V_O + 2 H near the a-HfO2/a-SiO2 interface, 5.5 Å into the amorphous SiO2 from interface 1 by r2SCAN meta-GGA (remark: one site in one model; the passivant doesn't stay bonded at the defect; its depth differs with its charge; the same calculation in HSE06 missed its lab check) -> (+2/0) charge transition level above the VBM of amorphous HfO2 1.97 eV
V_O defect in the interface region of a-HfO2 on a-Al2O3, 5.0 Å into the amorphous Al2O3 from interface 1 by HSE06 hybrid DFT (remark: one site in one model; a metastable level; the defect moves or rebonds away from this site; includes a wider rearrangement of the stack; an unsure charge correction; a lower structure may be missing; this method missed its lab check) -> (+2/+1) charge transition level above the VBM of amorphous HfO2 4.66 eV